Simulation summary

When NiH(tmeda)Cl adsorbed on Al/Ni-terminated NiAl(110) (tmeda: tetramethylethylenediamine) is calculated with rev-vdW-DF2 (remark: this method missed its lab check), the formation energy relative to Ni(s), CH₄(g), NH₃(g), HCl(g) and H₂(g) is 3.13 eV.

We ran r²SCAN-D4//ωB97X-D3(BJ) on gaseous Mo(OMe)4⁻ (quartet, anion of: tetramethoxomolybdenum) (remark: a ground state's spin is unsure) and found that its ΔE_elec (doublet − quartet) is 0.20 eV.